Hf1 Nb1 Se8 Zr2 (No. 12), +1% (100) biaxial strain; r²SCAN+rVV10; lowest optical-branch frequency at the BZ center (negative for an imaginary mode) 61.18 cm⁻¹